Computed values

O at the symmetric tilt GB in hcp Ru with boundary plane (10$\bar{1}$3) and tilt axis [1$\bar{2}$10], interstitial solute, 1.5×10¹⁴ atoms/cm² by r2SCAN meta-GGA -> shortest O-Ru contact 1.95 Å, Bader partial charge on the O solute -1.01 e, dilation normal to the GB plane relative to the clean GB 0.07 Å